compound, system, method, remark, Cl-Sc distance in the product between the atoms that were meant to bond [Å], length of the new S-O bond in the product [Å]
bare bixbyite Sc2O3(111), "ligand transfer O* + SO2Cl2 → O-SO2Cl* + Cl*, which hands Cl to a top Sc atom (originally bonded to 5 O), 1.67 nm² cell", r²SCAN+rVV10, the ligand ends on another atom, 4.26, 1.53